Computed values

r2SCAN+rVV10 gives triclinic TaSCl3 [P-1] a cell volume per atom of 25.3 Å³ per atom.
r2SCAN meta-GGA predicts that monoclinic Pm6O8(O2) [C2/m] has a cell volume per atom of 15.0 Å³ per atom.
r2SCAN meta-GGA predicts that hexagonal Rh3HgPb2 intermetallic [P6/mmm] has a cell volume per atom of 20.6 Å³ per atom.
r2SCAN meta-GGA gives rhombohedral Fe3Rh intermetallic [R-3m] a cell volume per atom of 12.7 Å³ per atom.